Compound & Case & Theory & Remark & Result \\
\hline
gas-phase reaction Hf(CH3O)(MeCp)2(CH3) + cyclo[OSiH2OSiH2] → Hf(OSiH2OSiH2(cyclo[C(CH3)CHCHCHCH]))(CH3O)(MeCp)(CH3) & second reactant: a molecular model of a siloxane ring of two Si; surface modeled: silica & PW6B95-D3(BJ)//ωB97X-D3(BJ) & not checked against measurements & ΔH_rxn at 298 K -59.0 kJ/mol \\
insertion SiCl(CH3)3(g) + GeH2(g) → CH3Si(CH3)2GeH2Cl(g) & - & ωB97M-V//ωB97X-D3(BJ) & - & ΔH_rxn at 298 K -124.8 kJ/mol; reaction free energy ΔG at 100 °C and 1 bar -69.6 kJ/mol; reaction free energy ΔG at 200 °C and 1 bar -54.1 kJ/mol; reaction free energy ΔG at 300 °C and 1 bar -38.6 kJ/mol; reaction free energy ΔG at 400 °C and 1 bar -23.1 kJ/mol \\
gas-phase protolysis Ti(N(CH3)2)4 + (CH3)2NNH2 → Ti(CH3N(CH3)NH)(N(CH3)2)3 + HN(CH3)2 & - & PBE0-D3(BJ)//ωB97X-D3(BJ) & the same calculation in ωB97M-V missed its lab check on transition metals' reaction enthalpies & ΔH_rxn at 298 K -20.1 kJ/mol \\
gas-phase oxidative addition Ir(MeCp) + Cl2 → Ir(MeCp)Cl2 & - & PBE0-D3(BJ)//ωB97X-D3(BJ) & the same calculation in ωB97M-V missed its lab check on transition metals' reaction enthalpies; strong spin-orbit coupling is left out & ΔH_rxn at 298 K -591.3 kJ/mol \\
gas-phase protolysis Mo(CH2CHCH2)Cp(CO)2 + HBr → MoCpBr(CO)2 + CH3CHCH2 & - & r2SCAN-D4//ωB97X-D3(BJ) & the same calculation in ωB97M-V missed its lab check on transition metals' reaction enthalpies & ΔH_rxn at 298 K 6.0 kJ/mol \\
homogeneous gas-phase protolytic reaction between SiHCl3 and (CH3)3CNH2 producing SiHCl2NHC(CH3)3 and HCl & - & PBE0-D3(BJ)//ωB97X-D3(BJ) & - & ΔH_rxn at 298 K 17.2 kJ/mol \\
the gas-phase protolysis Co(Me-amd)2 + N2H4 → Co(Me-amd)(NH2NH) + HMe-amd & HMe-amd: N,N'-dimethylacetamidine, Me-amd: N,N'-dimethylacetamidinate & ωB97M-V//ωB97X-D3(BJ) & this method missed its lab check on transition metals' reaction enthalpies; a ground state's spin is unsure & ΔH_rxn at 298 K 76.1 kJ/mol; reaction free energy ΔG at 100 °C and 1 bar 62.0 kJ/mol; reaction free energy ΔG at 200 °C and 1 bar 57.3 kJ/mol; reaction free energy ΔG at 300 °C and 1 bar 52.5 kJ/mol; reaction free energy ΔG at 400 °C and 1 bar 47.4 kJ/mol \\
homogeneous gas-phase protolytic reaction between BBr2OH and H2O producing BBr(OH)2 and HBr & - & CCSD(T)//ωB97X-D3(BJ) & - & ΔH_rxn at 298 K -60.6 kJ/mol \\
oxidative addition Pt(CH3)2(g) + SiHCl3(g) → PtH(SiCl3)(CH3)2(g) & - & PW6B95-D3(BJ)//ωB97X-D3(BJ) & the same calculation in ωB97M-V missed its lab check on transition metals' reaction enthalpies; a species has a lower, rearranged form; the bond is only partly broken in the product & ΔH_rxn at 298 K -94.1 kJ/mol \\
insertion BBr3(g) + SiF2(g) → BBr2SiBrF2(g) & - & ωB97M-V//ωB97X-D3(BJ) & - & ΔH_rxn at 298 K -134.8 kJ/mol; reaction free energy ΔG at 100 °C and 1 bar -76.8 kJ/mol; reaction free energy ΔG at 200 °C and 1 bar -60.3 kJ/mol; reaction free energy ΔG at 300 °C and 1 bar -43.9 kJ/mol; reaction free energy ΔG at 400 °C and 1 bar -27.5 kJ/mol \\
homogeneous gas-phase protolytic reaction between Sn(CH3)2(OH)2 and H2O producing Sn(CH3)(OH)3 and CH4 & - & r2SCAN-D4//ωB97X-D3(BJ) & - & ΔH_rxn at 298 K -53.4 kJ/mol \\
oxidative addition MoI4(g) + Si2H6(g) → Mo(SiH3)2I4(g) & - & PW6B95-D3(BJ)//ωB97X-D3(BJ) & the same calculation in ωB97M-V missed its lab check on transition metals' reaction enthalpies; a species has a lower, rearranged form & ΔH_rxn at 298 K 80.6 kJ/mol \\